With r2SCAN, we obtain for a neutral zinc monovacancy in Zn2Pd6B (Fm-3m) (Zn-rich regime) a defect formation energy of 2.46 eV.